First-principles data

Formula; Space group; Case; Functional; Remark; Result
CHCHCCHCHC adsorbed on the Ni(111) surface; -; -; RPBE//rev-vdW-DF2; the same calculation in rev-vdW-DF2 missed its lab check; formation energy referenced to gas-phase CH4 and H2 8.90 eV
reaction Mo((CH3)3CN)(N(CH3)2)* → Mo(N(CH3)2)* + (CH3)3CN* on Si-terminated hexagonal MoSi2(10-11); -; -; r²SCAN+rVV10//rev-vdW-DF2; this method puts whole depositions too far uphill; reaction energy at infinite separation of the adsorbed species -0.27 eV
the aqueous cleavage of the Al-N bond of Al(OH)2(H2O)-NHAl(OH)2(H2O) (a cluster model of AlN) by H2PO4⁻; -; 3 further explicit waters, etchant at 1 mol/L, a path on which the metal first binds the new group; PBE0-D3(BJ)/SMD//B3LYP-D4; "this method missed its lab check; the change with temperature is unreliable; the metal has fewer neighbors than in many solids, so may react far more easily than its film; the metal may hold too few waters; ωB97M-V's barriers on metals are below measured ones; forms with a further bridge, which can be much lower, were left out"; "log10 of the pseudo-first-order Eyring rate constant per bond in s⁻¹ at 80 °C and 1 mol/L etchant 6.4; log10 of the pseudo-first-order Eyring rate constant per bond in s⁻¹ at 160 °C and 1 mol/L etchant 7.6"
polar orthorhombic (Pca21) ZrO2 with Gd on 12.5% of the cation sites, Si on 6.25% of the cation sites and compensating vacancies on 3.12% of the O sites; -; stress-free, one quasi-random Zr26Gd4Si2O62 cell, single domain, axis 1 the long one and 3 along the polarization as counted from fluorite; r²SCAN; "not checked against measurements; the polar phase is strongly distorted"; "C11 291 GPa; C22 348 GPa; C33 337 GPa; C23 115 GPa; C13 98 GPa; C12 115 GPa"
free pair of neutral aluminum and sulfur atoms; -; spin treatment: unrestricted, state: lowest found; scalar-relativistic MP2; unlike r2SCAN's; 2M_S at R = 0.3 Å 3
gas-phase reaction NiHI → Ni + HI; -; -; ωB97M(2)//PBE0-D3(BJ); "not checked against measurements; the saddle lies below the separated products"; one-step activation enthalpy at 298 K 152.1 kJ mol⁻¹
(0001) surface of β-Si3N4 carrying 6.0 fluorine atoms and 6.0 NH groups per nm², following HF adsorption to a coverage of 0.7 nm⁻²; -; 1.50 nm² slab cell; r²SCAN+rVV10; -; "VBM of the upper half of the slab vs. vacuum -6.36 eV; conduction band edge of the slab's upper half on the absolute (vacuum) scale -0.99 eV"
a-SiO2 with an OH site density of 4.1 sites/nm²; -; "reaction [C4H10O3P]* + Ru(chd)(CO)3 → [C4H10O3P]Ru(chd)(CO)2* + CO (Ru(chd)(CO)3 = tricarbonyl(1,3-cyclohexadiene)ruthenium) at a full inhibitor layer of butylphosphonic acid (bound by BuPO3H2 + OH* → PC4H10O3* + H2O; 3.4 per nm²), in-plane cell area 1.45 nm²"; ωB97M-V//r²SCAN+rVV10; "not checked against measurements; from a constrained structure, not a true saddle; one patch of a glass that a learned potential made; the slab has a lower form"; "transition-state energy relative to the separated reactants 0.65 eV; activation barrier from the adsorbed state 1.49 eV"
an isolated pair of neutral Kr and Cd atoms; -; lowest electronic state found, relative to the separate atoms; scalar-relativistic CCSD(T); not checked against measurements; "two-body interaction energy at 1.6 Å separation 19.89 eV; two-body interaction energy at 1.8 Å separation 10.05 eV; two-body interaction energy at 2 Å separation 5.283 eV; two-body interaction energy at 2.2 Å separation 2.887 eV; two-body interaction energy at 2.4 Å separation 1.624 eV; two-body interaction energy at 2.6 Å separation 0.925 eV"
the transition state of the gas-phase reaction Al(CH3)3 + SiF(OH)(OSiH3)2 → Al(OSiF(OSiH3)2)(CH3)2 + CH4; -; "singlet path; second reactant: a molecular model of a silanol beside a fluoride; surface modeled: silica"; ωB97X-D3(BJ); -; "r_H–C (forming bond) 1.55 Å; BO_Mayer(H–C) of the forming bond 0.35"
unimolecular decomposition of ZrFCl2(g) to ZrCl2(g) and F(g); -; -; B2GP-PLYP-D3(BJ)//ωB97X-D3(BJ); not checked against measurements; dissociation energy at 0 K 6.81 eV
dissociation of adsorbed SiH2Cl into adsorbed SiH2 and Cl on Ir(111); -; -; harmonic transition-state theory on RPBE//rev-vdW-DF2; further bonds break past the saddle; "log10 k_fwd (s⁻¹) at 200 °C 8.6; log10 k_fwd (s⁻¹) at 300 °C 9.4; log10 k_fwd (s⁻¹) at 400 °C 9.9; log₁₀(k_−1/s⁻¹), reverse step, per site with θ = 1 for each reacting adsorbate, T = 300 °C 8.2"
reduced-density amorphous InGaZnO4 (ρ = 5.24 g cm⁻³); -; O atom (bonded to 1 In and 3 Zn at 1.88 to 2.20 Å), defect-free quenched configuration #3; r²SCAN with semicore states; "such values missed their lab check; a learned potential made the glass"; NQCC C_Q for ¹⁷O -2.61 MHz
the gas-phase addition VOCl3 + BH3 → VH(BH2O)Cl3; -; -; transition-state theory with Eckart tunneling on r²SCAN-D4//ωB97X-D3(BJ); "not checked against measurements; one step's saddle wasn't found in DFT; overstated, as the saddle lies below the reactants; may be far slower at low pressure"; "common logarithm of the high-pressure limiting rate coefficient in cm³ molecule⁻¹ s⁻¹ at 100 °C -12.6; common logarithm of the high-pressure limiting rate coefficient in cm³ molecule⁻¹ s⁻¹ at 200 °C -12.8; common logarithm of the high-pressure limiting rate coefficient in cm³ molecule⁻¹ s⁻¹ at 300 °C -12.8; common logarithm of the high-pressure limiting rate coefficient in cm³ molecule⁻¹ s⁻¹ at 400 °C -12.8"
hexagonal CaCdSn; P-62m; r2SCAN-optimized geometry; GGA-PBEsol; -; "ρλ along the a axis at constant λ 61.0 ×10⁻¹⁶ Ω m²; resistivity–mean free path product for transport along c, constant-λ approximation 80.1 ×10⁻¹⁶ Ω m²; resistivity-mean free path product ρλ in the constant-λ approximation (from the orientationally averaged conductivity) 66.2 ×10⁻¹⁶ Ω m²"
amorphous GaZnO_x (Ga/Zn = 2/1); -; "Ga atom (neighbours O at 1.81, 1.86, 1.91 and 1.92 Å; nearest metal Ga at 2.78 Å; 2.18 Å from the defect) at an O vacancy (charge +2; the missing O was bonded to 3 Ga; nearest metals Ga at 2.2 Å, Ga at 2.2 Å, Ga at 2.8 Å, Ga at 3.3 Å and Zn at 3.4 Å)"; LAK ΔSCF on r²SCAN geometries; "not checked against measurements; a learned potential made the glass; includes a lasting rearrangement of the glass; without the cell's charged background, about 0.2 eV higher per unit of positive charge"; Ga 2p core-level shift (CLS) from the mean Ga binding energy in the pristine film 0.67 eV